First-principles data

* Sc3IrGa5 (P-62m), (10-10) facet, film thickness 17.1 Å: DFT-HSE06 density of states within about 0.2 eV of the Fermi level 0.367 states/eV per atom
* Sc3CP (Cmcm), N dopant on a C site, 1/6 substitution: DFT-HSE06 (remark: doubtful: the average over energy may be far from the value at the Fermi level itself, and can even change the other way) density of states within about 0.4 eV of the Fermi level 0.495 states/eV per atom